spinel Cr4FeLiO8 | r²SCAN+U | modulus of rigidity: 78 GPa | Young modulus: 202 GPa
AuPb3 [I-42m], (001) surface | r²SCAN+rVV10 | vacuum work function: 3.83 eV
AlCd2CuS4 [Cm] | DFT-r2SCAN | integrated intensity of the strongest infrared band: 460 km/mol per formula unit | total IR intensity per unit volume: 12.68 km/mol per Å³ | ratio of strongest-line to total infrared intensity (I_max/I_tot): 20 % | maximum phonon frequency ω_max at the Gamma point (no NAC): 446 cm^-1
ZnSiN2 [I-42d], (110) surface | DFT-r2SCAN | ionization potential: 6.08 eV